Simulation summary

Compound & Symmetry & Case & Functional & Result \\
\hline
Ga₃Zr₅Si & P6₃/mcm, no. 193 & - & DFT (r2SCAN) & total magnetic moment per atom 0.0 μ_B/atom \\
SnBaTl₄Te₄ & P2/m, no. 10 & - & hybrid DFT (HSE06) & calculated energy band gap 1.1 eV \\
CuPtHf₂ & Fm3̄m, no. 225 & - & DFT (r2SCAN) & total magnetic moment per atom 0.0 μ_B/atom \\
Zn₄Fe₂Cs₂As₅ & I4/mmm, no. 139 & - & DFT (r2SCAN) & formation energy per atom -0.4 eV/atom \\
Sr₂Ba₃Cl₉ & P4̄, no. 81 & no spin & r2SCAN+rVV10 & formation energy per atom -2.8 eV/atom \\
CoWB & Pnma, no. 62 & - & DFT (PBE) & shear modulus 195.8 GPa; elastic modulus 491 GPa \\
RuNiP & F4̄3m, no. 216 & - & DFT (r2SCAN) & calculated density 8.29 g/cm³; E_coh 5.37 eV/atom; total DOS at the Fermi energy 0.42 per eV per atom \\
WMnCsBr₆ & F4̄3m, no. 216 & - & r2SCAN+rVV10 & formation energy per atom -0.9 eV/atom \\